First-principles data

r²SCAN run on W [Im3̄m], Se replacing W at the peak of the γ-surface path for a 1/2[111̄] displacement on (112) finished: Bader charge of Se (on the site nearest the fault plane) = -0.85 e, distance from Se to its nearest atom (on the site nearest the fault plane) = 2.652 Å, Bader charge of Se (far from the fault) = -0.74 e, distance from Se to its nearest atom (far from the fault) = 2.76 Å, relaxation volume (far from the fault) = -0.2 Å³
r²SCAN run on 2H-WSe₂ [P6₃/mmc], selenium–tungsten divacancy, 2H stacking, cell parameters taken from experiment, defect charge 0 finished: Bader charge of Se (mean over 4 atoms 4.2 Å from the defect's centre) = -0.52 e
r2SCAN (VASP) run on Ge [Fd3̄m], substitutional Se on the Ge site at the (111) intrinsic stacking fault, q = 0 finished: Bader charge of Se (on the site nearest the fault plane) = -0.5 e, shortest Se-Ge distance (on the site nearest the fault plane) = 2.637 Å, displacement of Se off its site (on the site nearest the fault plane) = 0.00 Å, Bader charge of Se (far from the fault) = -0.5 e, shortest Se-Ge distance (far from the fault) = 2.625 Å, displacement of Se off its site (far from the fault) = 0.00 Å